First-principles data

1. CsCuGeF6 [P312]: PET-MAD-S 1.6 (machine-learned potential) softest optical mode frequency at q = 0 (negative if unstable) 27.32 cm⁻¹
2. Co4 Mg1 Zn3 [P4/mmm]: DFT-PBEsol (remark: doubtful: the cell is unstable against strain in DFT) elastic stiffness c44 94.44 GPa, ν (Hill average) 0.352
3. ZrTiTa2Nb4Ge4 [Pmm2]: DFT-r2SCAN density 9.268 g/cm³, average nearest-neighbor distance ⟨dNN⟩ 2.666 Å, a 3.945 Å, lattice parameter b 7.194 Å, c-axis length 7.343 Å, mean bond length between the Nb site and its 8 nearest neighbours 2.716 Å
4. Cd1 Se2 Sn1 [P3m1]: DFT-PBEsol hole eff. mass (directional harmonic avg.) 0.691 m_e
5. Cd1 F6 Li1 Rb2 [Fm3̄m], biaxial ε∥ = +1%, (001) plane: optB88-vdW cell volume per atom 15.4 Å³ per atom
6. Hg3 Mg3 Se4 Te2 [P3m1], at a pressure of 2 GPa: PET-MAD-S 1.6 (machine-learned potential) cell volume per atom 28.9 Å³ per atom
7. tantalum [Fd3̄m]: DFT-r2SCAN density 16.18 g/cm³, average nearest-neighbor distance ⟨dNN⟩ 2.856 Å, a 7.638 Å, minimum distance from Ta to any other atom 2.701 Å; vs measured: Ta (Im-3m): density 16600 kg/m³ (at STP)
8. VSnPtSe6 [Cm], no spin: rVV10 mean density of states in a window of roughly ±0.4 eV centred on EF 0.595 states/eV per atom, energy relative to the solution obtained from ferromagnetic initial spins 133.9 meV per V atom